1. trigonal BaCaZn2Ga2 in P-3m1, #164: r²SCAN density of states at the Fermi level 0.37 per eV per atom
2. cubic MgZrAgAu in F-43m, #216: r²SCAN incompressibility 115 GPa
3. Sc2AuZn in P4/mmm: r²SCAN calculated electronic band gap 0.00 eV
4. Ba11Ta6S26 in P1: r2SCAN+rVV10 nearest-neighbour Ta–S distance 2.23 Å, nearest-neighbour Ba–S distance 2.99 Å
5. orthorhombic Pd3PtAs2 in Cmc21, #36: r²SCAN average Bader charge of Pd -0.02 e, average Bader charge of Pt -0.37 e, average Bader charge of As 0.21 e
6. orthorhombic LaIr2B2 in Fddd, #70: r²SCAN bare Drude plasma energy 3.69 eV, smallest principal value of unscreened ħω_p 2.93 eV, energy of the lowest-lying plasmon 12.60 eV, solar absorptance at zero transmittance 54 %, VLT (10 nm film) 35 %, width of the hyperbolic frequency range 0.00 eV
7. monoclinic Hf2Ni2P3 in C2/m, #12: r²SCAN bare Drude plasma energy 2.65 eV, smallest principal value of unscreened ħω_p 2.56 eV, energy of the lowest-lying plasmon 20.22 eV, solar absorptance at zero transmittance 47 %, VLT (10 nm film) 29 %, width of the hyperbolic frequency range 0.00 eV
8. tetragonal Sr2Pt4In3Ga in P-4m2, #115: r²SCAN interband part of Im ε(ω) at a photon energy of 3 eV 7.3, interband part of Im ε(ω) at a photon energy of 5 eV 4.9
9. Co2GaGe2 in P-3m1: r²SCAN reflectivity at 450 nm 43 %, reflectivity at 550 nm 46 %, reflectivity at 633 nm 51 %, reflectivity at 650 nm 51 %
10. monoclinic Ag3F in P21/m, #11: r²SCAN average Bader charge of Ag 0.25 e, average Bader charge of F -0.75 e
11. monoclinic NiZr2S4 in Cm, #8: r²SCAN elastic constant C44 46.0 GPa, elastic constant C55 43.4 GPa, elastic constant C66 45.5 GPa, elastic constant C15 6.0 GPa, elastic constant C25 -9.5 GPa, elastic constant C35 -17.5 GPa
12. tetragonal Ta2Ir2AlSb in I-42d, #122, 121Sb Mössbauer spectroscopy: r²SCAN chemical isomer shift of antimony with respect to InSb 3.03 mm/s, Sb quadrupole interaction eQV_zz -0.49 mm/s, Vzz at the Sb nucleus 1.11 ×10²¹ V/m², quadrupole asymmetry parameter for antimony 0.00